{"formula": "NASICON-type LTP", "xc": "r2SCAN shifted to the HSE06 gap", "onset of direct absorption at 1 per μm [eV]": 4.59, "calculated onset above band gap [eV]": 0.27, "onset of direct absorption at 10 per μm [eV]": 4.74, "direct absorption at 589 nm [per μm]": 0.00, "efficiency of an ideal solar cell 0.5 μm thick by direct absorption [%]": 0.0}
{"formula": "Ca4Ti4GeSi3O20", "sg": "P1", "xc": "r2SCAN shifted to the HSE06 gap", "onset of direct absorption at 1 per μm [eV]": 4.74, "calculated onset above band gap [eV]": 0.14, "onset of direct absorption at 10 per μm [eV]": 4.96, "direct absorption at 589 nm [per μm]": 0.00, "efficiency of an ideal solar cell 0.5 μm thick by direct absorption [%]": 0.0}
{"formula": "Ra2HgF6", "sg": "Immm", "xc": "r2SCAN shifted to the HSE06 gap", "onset of direct absorption at 1 per μm [eV]": 5.40, "calculated onset above band gap [eV]": 0.52, "onset of direct absorption at 10 per μm [eV]": 5.80, "direct absorption at 589 nm [per μm]": 0.00, "efficiency of an ideal solar cell 0.5 μm thick by direct absorption [%]": 0.0}
{"formula": "AmCs2F6", "sg": "P-3m1", "xc": "r2SCAN shifted to the HSE06 gap", "onset of direct absorption at 1 per μm [eV]": 5.79, "calculated onset above band gap [eV]": 2.35, "onset of direct absorption at 10 per μm [eV]": 5.90, "direct absorption at 589 nm [per μm]": 0.00, "efficiency of an ideal solar cell 0.5 μm thick by direct absorption [%]": 0.2}
{"formula": "BaBiO4B", "sg": "Pnma", "xc": "r2SCAN shifted to the HSE06 gap", "onset of direct absorption at 1 per μm [eV]": 5.23, "calculated onset above band gap [eV]": 0.23, "onset of direct absorption at 10 per μm [eV]": 5.46, "direct absorption at 589 nm [per μm]": 0.00, "efficiency of an ideal solar cell 0.5 μm thick by direct absorption [%]": 0.0}
{"formula": "C14H12Br2O2", "sg": "P-1", "xc": "r2SCAN+rVV10 shifted to the HSE06 gap", "onset of direct absorption at 1 per μm [eV]": 3.37, "calculated onset above band gap [eV]": 0.06, "onset of direct absorption at 10 per μm [eV]": 3.49, "direct absorption at 589 nm [per μm]": 0.00, "efficiency of an ideal solar cell 0.5 μm thick by direct absorption [%]": 1.8}
{"formula": "WP2O8", "sg": "P-3m1", "xc": "r2SCAN+rVV10 shifted to the HSE06 gap", "onset of direct absorption at 1 per μm [eV]": 3.11, "calculated onset above band gap [eV]": 0.01, "onset of direct absorption at 10 per μm [eV]": 3.46, "direct absorption at 589 nm [per μm]": 0.00, "efficiency of an ideal solar cell 0.5 μm thick by direct absorption [%]": 3.2}
{"formula": "RbKCeF6", "sg": "P-31c", "xc": "r2SCAN shifted to the HSE06 gap", "onset of direct absorption at 1 per μm [eV]": 5.83, "calculated onset above band gap [eV]": 0.28, "onset of direct absorption at 10 per μm [eV]": 6.01, "direct absorption at 589 nm [per μm]": 0.00, "efficiency of an ideal solar cell 0.5 μm thick by direct absorption [%]": 0.0}
{"formula": "C22H27Cl2NPb", "sg": "C2", "xc": "r2SCAN+rVV10 shifted to the HSE06 gap", "onset of direct absorption at 1 per μm [eV]": 5.22, "calculated onset above band gap [eV]": 0.05, "onset of direct absorption at 10 per μm [eV]": 5.26, "direct absorption at 589 nm [per μm]": 0.00, "efficiency of an ideal solar cell 0.5 μm thick by direct absorption [%]": 0.0}
{"formula": "CeLiCsO3", "sg": "Cmcm", "xc": "r2SCAN shifted to the HSE06 gap", "onset of direct absorption at 1 per μm [eV]": 4.39, "calculated onset above band gap [eV]": 0.18, "onset of direct absorption at 10 per μm [eV]": 4.59, "direct absorption at 589 nm [per μm]": 0.00, "efficiency of an ideal solar cell 0.5 μm thick by direct absorption [%]": 0.0}
{"formula": "C17H11N3", "sg": "P-1", "xc": "r2SCAN+rVV10 shifted to the HSE06 gap", "onset of direct absorption at 1 per μm [eV]": 3.04, "calculated onset above band gap [eV]": 0.04, "onset of direct absorption at 10 per μm [eV]": 3.98, "direct absorption at 589 nm [per μm]": 0.00, "efficiency of an ideal solar cell 0.5 μm thick by direct absorption [%]": 3.7}
{"formula": "C10H16N6NiO6", "sg": "P21/c", "xc": "r2SCAN+rVV10 shifted to the HSE06 gap", "onset of direct absorption at 1 per μm [eV]": 4.09, "calculated onset above band gap [eV]": 1.05, "onset of direct absorption at 10 per μm [eV]": 4.41, "direct absorption at 589 nm [per μm]": 0.00, "efficiency of an ideal solar cell 0.5 μm thick by direct absorption [%]": 0.3}
{"formula": "V2RbSbO8", "sg": "Pnma", "xc": "r2SCAN shifted to the HSE06 gap", "onset of direct absorption at 1 per μm [eV]": 4.81, "calculated onset above band gap [eV]": 0.24, "onset of direct absorption at 10 per μm [eV]": 5.05, "direct absorption at 589 nm [per μm]": 0.00, "efficiency of an ideal solar cell 0.5 μm thick by direct absorption [%]": 0.0}
{"formula": "Mn3NaRb2F12", "sg": "P-1", "xc": "r2SCAN+U shifted to the HSE06 gap", "onset of direct absorption at 1 per μm [eV]": 3.65, "calculated onset above band gap [eV]": 0.02, "onset of direct absorption at 10 per μm [eV]": 3.91, "direct absorption at 589 nm [per μm]": 0.00, "efficiency of an ideal solar cell 0.5 μm thick by direct absorption [%]": 0.7}
{"formula": "Ba(OH)2·H2O", "sg": "Pmc2_1", "xc": "r2SCAN+rVV10 shifted to the HSE06 gap", "onset of direct absorption at 1 per μm [eV]": 6.30, "calculated onset above band gap [eV]": 0.14, "onset of direct absorption at 10 per μm [eV]": 7.55, "direct absorption at 589 nm [per μm]": 0.00, "efficiency of an ideal solar cell 0.5 μm thick by direct absorption [%]": 0.0}
{"formula": "V2CrRbO7", "sg": "P2/c", "xc": "r2SCAN+U shifted to the HSE06 gap", "onset of direct absorption at 1 per μm [eV]": 3.39, "calculated onset above band gap [eV]": 0.27, "onset of direct absorption at 10 per μm [eV]": 3.50, "direct absorption at 589 nm [per μm]": 0.00, "efficiency of an ideal solar cell 0.5 μm thick by direct absorption [%]": 1.7}
{"formula": "ordered Mg0.5Zn0.5S", "sg": "Pna2_1", "xc": "r2SCAN shifted to the HSE06 gap", "onset of direct absorption at 1 per μm [eV]": 4.05, "calculated onset above band gap [eV]": 0.02, "onset of direct absorption at 10 per μm [eV]": 5.10, "direct absorption at 589 nm [per μm]": 0.00, "efficiency of an ideal solar cell 0.5 μm thick by direct absorption [%]": 0.0}
{"formula": "NpPbLi2O6", "sg": "R3", "xc": "r2SCAN shifted to the HSE06 gap", "onset of direct absorption at 1 per μm [eV]": 3.78, "calculated onset above band gap [eV]": 1.14, "onset of direct absorption at 10 per μm [eV]": 4.28, "direct absorption at 589 nm [per μm]": 0.00, "efficiency of an ideal solar cell 0.5 μm thick by direct absorption [%]": 0.4}
{"formula": "Pt3Ca2O8", "sg": "C2/m", "xc": "r2SCAN shifted to the HSE06 gap", "onset of direct absorption at 1 per μm [eV]": 3.36, "calculated onset above band gap [eV]": 0.20, "onset of direct absorption at 10 per μm [eV]": 4.07, "direct absorption at 589 nm [per μm]": 0.00, "efficiency of an ideal solar cell 0.5 μm thick by direct absorption [%]": 1.9}
{"formula": "C22H28F2O9", "sg": "C2", "xc": "r2SCAN+rVV10 shifted to the HSE06 gap", "onset of direct absorption at 1 per μm [eV]": 5.00, "calculated onset above band gap [eV]": 0.00, "onset of direct absorption at 10 per μm [eV]": 5.36, "direct absorption at 589 nm [per μm]": 0.00, "efficiency of an ideal solar cell 0.5 μm thick by direct absorption [%]": 0.0}
{"formula": "Ga2NaRbH8", "sg": "R-3", "xc": "r2SCAN shifted to the HSE06 gap", "onset of direct absorption at 1 per μm [eV]": 6.57, "calculated onset above band gap [eV]": 0.27, "onset of direct absorption at 10 per μm [eV]": 6.67, "direct absorption at 589 nm [per μm]": 0.00, "efficiency of an ideal solar cell 0.5 μm thick by direct absorption [%]": 0.0}
{"formula": "CrMnO3", "sg": "P-1", "xc": "r2SCAN+U shifted to the HSE06 gap", "onset of direct absorption at 1 per μm [eV]": 2.89, "calculated onset above band gap [eV]": 0.17, "onset of direct absorption at 10 per μm [eV]": 2.95, "direct absorption at 589 nm [per μm]": 0.00, "efficiency of an ideal solar cell 0.5 μm thick by direct absorption [%]": 5.5}
{"formula": "CeLi2CsBr6", "sg": "R-3", "xc": "r2SCAN+U shifted to the HSE06 gap", "onset of direct absorption at 1 per μm [eV]": 6.19, "calculated onset above band gap [eV]": 1.36, "onset of direct absorption at 10 per μm [eV]": 7.23, "direct absorption at 589 nm [per μm]": 0.00, "efficiency of an ideal solar cell 0.5 μm thick by direct absorption [%]": 0.0}
{"formula": "CsReF8", "sg": "P4/nmm", "xc": "r2SCAN shifted to the HSE06 gap", "onset of direct absorption at 1 per μm [eV]": 4.13, "calculated onset above band gap [eV]": 0.43, "onset of direct absorption at 10 per μm [eV]": 4.80, "direct absorption at 589 nm [per μm]": 0.00, "efficiency of an ideal solar cell 0.5 μm thick by direct absorption [%]": 0.0}